crystal	symmetry	system	functional	remark	result
Mn8GeSbTe4	Cmmm	-	r2SCAN	-	computed bandgap 0.00 eV
ordered In0.5Ga0.5	P4/mmm	-	r2SCAN+rVV10	-	spin polarization P of the electric current (P < 0 for minority spin) 0.00 %; r.m.s. velocity on the Fermi surface 16.31 10⁵ m/s; minimum plasma frequency over all directions 10.88 eV; ρ × λ 6.8 10⁻¹⁶ Ω m²; minimum ρλ over the transport axes 6.7 10⁻¹⁶ Ω m²; ρλ along the worst axis 7.0 10⁻¹⁶ Ω m²
Sr5Ru2O9	I4/mmm	double counting: following, bands: r2scan, kelvin: 600, wavelength: 633	r2SCAN+DMFT at 600 K with no U on the anions, paramagnetic	-	lowest plasmon energy ħω_p from DMFT (highest-conductivity or averaged polarization) 1.56 eV
Ni3InGa2	P6/mmm	-	r2SCAN	-	bulk elastic modulus 137 GPa
PbLa2ZnS5	I4/mcm	-	r2SCAN	-	ΔE_f -1.67 eV atom⁻¹
HfP2O7	P21/c	-	r2SCAN	-	shear modulus μ 38 GPa; Young's modulus (Y) 83 GPa
ScHf2Ti3CuTe2	Amm2	-	r2SCAN+rVV10	-	density 8.39 g/cm^3; decomposition energy ΔE_d (compound minus competing phases) 60 meV/atom; E_coh per atom 5.11 eV atom⁻¹; density of states at the Fermi energy 0.74 per eV per atom
Gd2Ge2O7	P1	-	r2SCAN	the magnetic order is undecided	magnetic moment 0.00 μB/atom
Cu2ZnSnSeS3(10-1)	P1	-	r2SCAN	-	surface energy σ 0.48 J/m2
Sr4TiNb2WO12	I4/mmm	-	r2SCAN	-	ΔE_f -3.07 eV atom⁻¹
NaLaAl4Si4	C2/m	-	Meep, on r2SCAN	-	365 nm extinction ratio as a wire-grid polarizer 39.9 dB; WGP transmittance at 365 nm 63 %
chalcopyrite CuAlS2	-	carriers: electrons	full matrix elements in PBEsol, on HSE06's bands	-	electron mobility μ_e (full matrix elements) 350 cm²/(V s)
YCuO2	Pnnm	-	r2SCAN+U	-	magnetic moment 0.00 μB/atom
FeAlO2(OH)2	Pmn21	-	r2SCAN+rVV10	-	computed bandgap 1.34 eV
ScZr2N3	I4/mmm	spin-orbit: if heavy	r2SCAN	-	electrical resistivity due to phonon scattering at 300 K along the least resistive direction 12.82 uOhm cm; ratio of the resistivity along the least conductive direction to that along the most conductive 1.32; Ziman resistivity ρ_e-ph at T = 77 K (r²SCAN plus SOC correction, if any) 1.01 uOhm cm; relative increase in electron-phonon resistivity with temperature at 300 K in r²SCAN (spin-orbit correction included, if any) 0.450 % per K; r2SCAN Drude scattering time τ of electrons at 300 K, including any SOC correction 7.2 fs; plasma frequency (r2SCAN, with any SOC correction) 6.97 eV
Tl2BiSb	Fm-3m	-	r2SCAN	-	ΔE_f 0.17 eV atom⁻¹